## ZrTiSe3Te (P3m1), Nb substituting for Ti, 1 in 4
r2SCAN+D3(BJ) results
ΔE_sub: 1.17 eV

## Ti5Ga2Sn (Fmmm), In substituting for Sn, 1 in 4
OFR2 results
remark: doubtful: it includes the strain energy of another functional's geometry
ΔE_sub: 0.84 eV

## Au2Cu intermetallic (I4/mmm), point defect Pd_Au, site fraction 1/18
hybrid DFT (HSE06) results
ΔE_sub: -0.63 eV

## La4Sb3Bi (I4/mmm), point defect Si_Sb (site 2 of 2), site fraction 1/12
vdW-DF3-opt1 results
remark: doubtful: it includes the strain energy of another functional's geometry
ΔE_sub: 2.04 eV

## MoNbSe3Te (P-3m1), point defect S_Se (site 3 of 3), site fraction 1/18
optB88-vdW results
remark: doubtful: it includes the strain energy of another functional's geometry
ΔE_sub: -0.52 eV

## ordered Cd0.25Zn0.75S0.5Se0.5 (P-4m2), point defect P_S, site fraction 1/8
PET-OMAD-S (machine-learned potential) results
ΔE_sub: 1.89 eV

## MgYAu2 intermetallic (P6_3/mmc), point defect In_Mg, site fraction 1/8
PET-OMat-S (machine-learned potential) results
ΔE_sub: 0.31 eV

## cadmium arsenide (CdAs2) (I4_122), point defect Cl_As, site fraction 1/16
DFT (PBEsol) results
ΔE_sub: 0.41 eV

## hafnium ruthenium germanide (Hf4Ru7Ge6) (Im-3m), point defect Nb_Hf, site fraction 1/8
rev-vdW-DF2 results
remark: doubtful: it includes the strain energy of another functional's geometry
ΔE_sub: 1.51 eV

## Sr7H12Cl2 (P-6), point defect Na_Sr (3-fold site), site fraction 1/14
DFT-LDA results
remark: doubtful: it includes the strain energy of another functional's geometry
ΔE_sub: 3.63 eV

## iron silicide (Fe2Si) (P-3m1), point defect In_Si, site fraction 1/12
DFT (PBEsol) results
ΔE_sub: 3.02 eV

## antiperovskite InTi3N, point defect Bi_In, site fraction 1/8
DFT (PBEsol) results
remark: doubtful
ΔE_sub: 1.24 eV

## Ti2Sn intermetallic (P6_3/mmc), point defect W_Sn, site fraction 1/12
MACE-MPA-0 (machine-learned potential) results
ΔE_sub: 1.07 eV

## niobium silicide (Nb5Si3) (Fmmm), point defect Ir_Nb (site 1 of 3), site fraction 1/20
r2SCAN+SOC results
remark: doubtful: it includes the strain energy of another functional's geometry
ΔE_sub: 0.44 eV

## gamma-GaSe, point defect In_Ga (site 2 of 2), site fraction 1/14
DFT-LDA results
remark: doubtful: it includes the strain energy of another functional's geometry
ΔE_sub: 0.24 eV

## Zr6CuGa2 intermetallic (P31m), point defect Cd_Ga, site fraction 1/12
DFT-LDA results
remark: doubtful: it includes the strain energy of another functional's geometry
ΔE_sub: 1.47 eV

## In5GaP3As3 (Pmm2), Te substituting for P (site 3 of 3), 1 in 6
DFT (PBEsol) results
remark: doubtful
ΔE_sub: 0.58 eV

## Ir5Al (Cmmm), Pt substituting for Ir (site 1 of 3), 1 in 30
hybrid DFT (HSE06) results
ΔE_sub: -0.24 eV

## barium platinum indium oxide (Ba2PtInO6) (Fm-3m), point defect P_O, site fraction 1/24
DFT-LDA results
remark: doubtful: it includes the strain energy of another functional's geometry
ΔE_sub: 5.45 eV

## In2Ga3AlN6 (R3), O substituting for N (site 4 of 4), 1 in 12
DFT (r2SCAN) results
ΔE_sub: -1.17 eV

## tungsten nitride (WN2) (Fd-3m), point defect Nb_W, site fraction 1/8
DFT-LDA results
remark: doubtful: it includes the strain energy of another functional's geometry
ΔE_sub: 0.30 eV

## InClBr2 (P1), point defect Se_Cl (site 2 of 2), site fraction 1/8
rVV10 results
ΔE_sub: 2.31 eV

## beta-MoB2 (R-3m), point defect Mg_Mo, site fraction 1/8
AM05 results
remark: doubtful: it includes the strain energy of another functional's geometry
ΔE_sub: 1.94 eV

## Ba3Sr2In4 intermetallic (P-3m1), point defect Hf_Sr, site fraction 1/8
DFT (r2SCAN) results
ΔE_sub: 1.85 eV

## AlB2-type MgB2 (P6/mmm), point defect Ge_Mg, site fraction 1/8
PET-OMat-S (machine-learned potential) results
ΔE_sub: 2.05 eV

## copper vanadium sulfide (Cu3VS4) (I-42m), point defect Mo_V, site fraction 1/4
SevenNet-l3i5+D3(BJ) (machine-learned potential) results
ΔE_sub: 0.78 eV

## La2PdCu3Al4 intermetallic (P-4m2), point defect Si_Al (site 1 of 3), site fraction 1/16
DFT (r2SCAN) results
ΔE_sub: -0.22 eV

## stannite CdCu2GeSe4, point defect Sb_Se, site fraction 1/16
optB88-vdW results
remark: doubtful: it includes the strain energy of another functional's geometry
ΔE_sub: 1.21 eV

## Bi2Te3-type In2Te3, point defect Cd_In, site fraction 1/14
HSE06+D3(BJ) results
ΔE_sub: 0.38 eV

## iron silicide (Fe2Si3) (P-3m1), point defect Al_Fe, site fraction 1/18
DFT-LDA results
remark: doubtful: it includes the strain energy of another functional's geometry
ΔE_sub: 1.38 eV

## GaTi2C MAX phase, point defect Pt_Ga, site fraction 1/8
r2SCAN+rVV10 results
ΔE_sub: 0.20 eV

## tin oxide (Sn3O4) (P2_1/c), point defect Br_O (site 1 of 2), site fraction 1/16
r2SCAN+rVV10 results
ΔE_sub: 4.31 eV